DFT results

| crystal | space group | case | functional | remark | result |
|---|---|---|---|---|---|
| Pb2Sb2O7 | Imma | - | GGA-PBEsol | - | CBM effective mass 0.81 m0 |
| Pd$_8$Te | I4/mmm | +2% uniaxial strain along [001] | PET-OMat-S (machine-learned potential) | without LO-TO splitting | top zone-centre optical mode 179 1/cm |
| Zr$_2$TiSiO$_8$ | C222 | - | HSE06 | - | CBM effective mass 1.15 m0 |
| MgLaAg$_2$Cu$_2$ | P$\bar{3}$m1 | on the lattice of MgLaAg2Zn2 | PET-MAD-S 1.6 (machine-learned potential) | - | wavenumber of the lowest-lying optical phonon at the Brillouin zone centre (negative if imaginary) 63.45 1/cm |